DFT results

low-density a-InGaZnO4 (ρ = 5.24 g/cm³), O atom (bonded to 1 In, 1 Ga and 1 Zn at 1.80 to 2.09 Å), defect-free, melt-quenched sample 5 / HSE06 on r²SCAN geometries (remark: such values missed their lab check; a learned potential made the glass) / quadrupole coupling C_Q of ¹⁷O: 5.96 MHz